First-principles data

## LiTiTe2 (P-3m1)
r²SCAN results
states at the Fermi level per eV per atom of its element (Ti 3d): 0.90
states at the Fermi level per eV per atom of its element (Te 5s): 0.001
states at the Fermi level per eV per atom of its element (Te 5p): 0.14

## Sr2Pd2ZnGa (Ibam)
r²SCAN results
states at the Fermi level per eV per atom of its element (Sr 4d): 0.58
states at the Fermi level per eV per atom of its element (Pd 4d): 0.17
states at the Fermi level per eV per atom of its element (Zn 3d): 0.007
states at the Fermi level per eV per atom of its element (Ga 4s): 0.067
states at the Fermi level per eV per atom of its element (Ga 4p): 0.75